[DFT (r2SCAN)] tetragonal Ir₂GeSi (space group P4/nmm, #129): formation energy = -0.25 eV atom⁻¹
[PET-OMat-S (machine-learned potential)] Ba2Mg4Au2ZnCd (space group P4mm): formation energy = -0.41 eV atom⁻¹
[DFT (r2SCAN)] monoclinic Sn₂HgCdMg₄Se₈ (space group Pm, #6): formation energy = -0.90 eV atom⁻¹
[DFT (r2SCAN)] trigonal FeBaGeO₆ (space group P312, #149): formation energy = -1.75 eV atom⁻¹